monoclinic Sn2CdZnBa2 in #12
functional: r2SCAN
mean separation ⟨d⟩ between zinc and its 3 closest neighbors: 2.724 angstrom
mean separation ⟨d⟩ between cadmium and its 3 closest neighbors: 2.842 angstrom

Cs2Rb6TeSe3 in Fmm2
functional: N12
vL (polycrystal): 2.437 km/s
polycrystalline shear wave velocity: 1.296 km/s
Debye temperature ΘD from the average sound velocity: 119.3 K